Computed values

formula  method  remark  thermochemical threshold energy at 0 K [eV]
gas-phase dissociative ionization e⁻ + InCl2(OPh) → InCl2 + OPh⁺ + 2 e⁻  r²SCAN-D4//ωB97X-D3(BJ)  not checked against measurements  10.78
the gas-phase dissociative electron attachment e⁻ + AlCl2Br → AlClBr⁻ + Cl  B2GP-PLYP-D3(BJ)//ωB97X-D3(BJ)  not checked against measurements  2.52
gas-phase dissociative ionization e⁻ + Ta(NtBu)(OH) → Ta(NtBu)⁺ + OH + 2 e⁻  B2GP-PLYP-D3(BJ)//ωB97X-D3(BJ)  not checked against measurements; a ground state's spin is unsure  11.84
gas-phase ion-pair dissociation e⁻ + MoCl$_{2}$I → MoClI⁺ + Cl⁻ + e⁻  PBE0-D3(BJ)//ωB97X-D3(BJ)  not checked against measurements  8.74
gas-phase dissociative ionization e⁻ + V(O)Me3 → VMe3⁺ (rearranged) + O + 2 e⁻  PBE0-D3(BJ)//ωB97X-D3(BJ)  not checked against measurements  12.81
gas-phase ion-pair formation e⁻ + GaMe(NHtBu) → Ga(NHtBu)⁺ + CH3⁻ + e⁻  PBE0-D3(BJ)//ωB97X-D3(BJ)  not checked against measurements  8.77
Ir⁻ + NH$_{3}$ channel in DEA to Ir(NH$_{3}$) in the gas phase  PBE0-D3(BJ)//ωB97X-D3(BJ)  not checked against measurements  -0.47
ionizing collision of an electron with a free Zr(O)H molecule producing ZrH + O⁺ + 2e  r²SCAN-D4//ωB97X-D3(BJ)  not checked against measurements; a ground state's spin is unsure  21.56